Computed values

According to PBEsol, GdCoNi4 [Cmmm] (+0.5% uniaxial strain along [100]) has a longest Gd bond length in the first coordination shell of 3.135 Å and a mean ε$_{trans}$ of -0.137 %.
According to rev-vdW-DF2, WTaSe$_3$Te [P3m1] has a V/N of 22.5 Å³ per atom.
According to LDA, CoGeTe$_2$ [C2/m] has a density of 8.036 g/cc, an average nearest-neighbor distance of 2.638 Å, a cell length a of 6.572 Å, a unit-cell edge length b of 3.784 Å, a lattice parameter c of 6.785 Å and a β (conventional cell) of 108.7 deg.
According to LAK, SrPbF$_4$ [P4/nmm] (on the lattice of BaPbF4) (remark: doubtful) has a directionally averaged hole effective mass (harmonic mean) of 3.795 m_e.
At the PBE level, Ti$_2$Ni$_{21}$C$_6$ [Fm$\bar{3}$m] shows a net spin moment of 0.00 Bohr magnetons per atom.
According to PBEsol, CaZrMn$_4$Si$_4$ [C2/m] has a ΔH$_f$ of -0.54 eV/atom.
At the PBEsol level, Ga$_2$AlPAs$_2$ [I$\bar{4}$m2] shows a cell length a of 3.953 Å, a lattice parameter c of 16.80 Å, a density of 4.395 g/cc and an average nearest-neighbor distance of 2.412 Å.
According to PBEsol, an atomically thin sheet of SbNbC$_2$ (+2.4% uniaxial strain in its plane, at right angles to a shortest lattice vector, other dimensions held) has an average nearest-neighbor distance of 2.095 Å, a vertical distance between the top and bottom atoms of 3.602 Å, a shortest Nb–neighbor distance in the first coordination shell of 2.029 Å and a longest Nb bond length in the first coordination shell of 2.101 Å.